Simulation summary

At the WC level, BaSr$_{2}$CaS$_{4}$ (space group Cmmm) (remark: doubtful: it includes the strain energy of another functional's geometry) shows an energy of mixing from Sr3CaS4 and Ba3CaS4 in the Cmmm structure of -2.726 meV/atom.